Sr4NiO5 [P-3m1] was studied in r2SCAN+U, where its formation energy equals -2.52 eV per atom.
the Ti5Fe6Ga (011) surface [No. 65] (no spin) was studied in r2SCAN, where its surface energy equals 3.16 J/m².
Fe4CoB3 [I4/mcm] was studied in r2SCAN, where its bulk modulus equals 220 GPa.
PrCuO3 [No. 167] was studied in HSE06 (remark: 4f levels left out), where its theoretical least direct gap equals 2.36 eV.
SrI2 [No. 61] was studied in diffusion Monte Carlo on cohesion (with LDA's fixed nodes, against r2SCAN), where its correction by diffusion Monte Carlo to the cohesive energy equals 0.10 eV per atom.
Within r2SCAN+U, VB2O4 [No. 4] is found to have a lead of parallel spins over the best other order of -15 meV per magnetic atom.
Within r2SCAN, Tl2MoO6 [P63/mcm] is found to have a density of 8.62 g/cm³, an energy above competing phases of 246 meV/atom and a cohesive energy of 4.10 eV/atom.
Within r2SCAN, BaPt2Si2 [No. 139] is found to have a volume of 20.9 Å³ per atom.
ZrFeAl4 [No. 123] was studied in a learned potential, on a structure that the potential relaxed and DFT didn't, where its volume by a learned potential, on a structure that it relaxed and DFT didn't equals 15.29 Å³ per atom, its formation energy by a learned potential, on a structure that it relaxed and DFT didn't equals -0.412 eV per atom and its energy above rivals by a learned potential, on a structure that it relaxed and DFT didn't equals 38 meV per atom.
Within r2SCAN, Hf2V3MnH2 [C2/m] is found to have a density of 9.26 g/cm³, an energy above competing phases of 22 meV/atom, a cohesive energy of 4.59 eV/atom and a states at Fermi level of 0.37 per eV per atom.
Within r2SCAN, MnCoIr2 [No. 123] is found to have a net magnetic moment of 0.00 μB per atom.
the BiTaO5 (100) surface [No. 9] was studied in r2SCAN (remark: may be polar), where its surface energy equals 0.90 J/m².